Computed values

When ordered Zr₀.₂₅Ti₀.₇₅O₂ in P2/m, No. 10 is calculated with DFT-LDA, the ΔH_f is -3.51 eV/atom. When TiAl in P4/nmm (+1% uniaxial strain along [110]) is calculated with DFT (PBE), the density of states within about 0.2 eV of the Fermi energy is 0.925 states/eV per atom. When Al4 Co1 Ni1 Ru2 in R-3m, No. 166 (ε_[0001] = +3.6%, uniaxial) is calculated with MS2, the density of states within about 0.2 eV of the Fermi energy is 0.202 states/eV per atom. When Ag3 Ga3 Ta1 Y1 in P-4m2, No. 115 (biaxially strained by +1% in the (110) plane) is calculated with r2SCAN meta-GGA, the cell parameter a is 4.340 Å, the lattice constant c is 7.899 Å, the ρ_calc is 8.959 g/cm3, the average nearest-neighbor distance is 2.850 Å, the shortest Y–neighbor distance in the first coordination shell is 3.015 Å and the maximum first-shell bond length around yttrium is 3.116 Å. We ran HSEsol on Pb3WS6 in Fm-3m (on the lattice of Ba3WS6) and found that its calculated bandgap energy is 0.26 eV. When ZrNb3C4 in R-3m is calculated with DFT (PBE), the density of states within about 0.2 eV of the Fermi energy is 0.326 states/eV per atom. We ran TPSS on As1 Nb4 P5 Ta2 in Cm, No. 8 and found that its calculated bandgap energy is 0.00 eV. We ran PET-OMat-S (machine-learned potential) on Hf1 O4 V1 in Pc, No. 7 (biaxially strained by -1% in the (001) plane) and found that its energy relative to the unstrained structure is 2.403 meV atom⁻¹ and its mean biaxial stress (tension positive) is -3.537 GPa. When Au1 Br2 Cl1 Cs1 in Cm, No. 8 (at 1.5 GPa) is calculated with DFT (PBEsol), the maximum first-shell bond length around chlorine is 2.367 Å and the volume change is -6.691 %. We ran rev-vdW-DF2 on Ga2 Ge1 Te4 in R-3m, No. 166 and found that its cell parameter a is 4.094 Å, its lattice constant c is 39.12 Å, its ρ_calc is 6.339 g/cm3, its average nearest-neighbor distance is 2.815 Å, its shortest Ga–neighbor distance in the first coordination shell is 2.743 Å and its maximum first-shell bond length around gallium is 3.064 Å. When Cu3 Ga1 In2 Se6 in P-4m2, No. 115 (biaxially strained by +0.5% in the (001) plane) is calculated with SevenNet-0 (machine-learned potential), the average volume per atom is 24.5 Å3/atom. We ran DFT-LDA on Ba2 Mo1 O6 Zr1 in Fm-3m, No. 225 (ε_[111] = -1.2%, uniaxial) and found that its average volume per atom is 13.4 Å3/atom.